formula, case, theory, remark, shortest N-C bond distance [Å], longest N–C bond [Å], nitrogen–hafnium bond length [Å], height h above the top non-H atom of the adsorbate-free slab [Å]
hydroxylated monoclinic ZrO2(-111) surface (4.5 bridging OH/nm²), "N atom (bonded to 2 C and Hf; one of 2 alike) of intact adsorbed Hf(NEtMe)4, surface coverage 0.75 nm⁻²", r2SCAN+rVV10, "at best metastable, as a reacted form is lower; a bond of the surface opens", 1.45, 1.46, 2.08, 3.6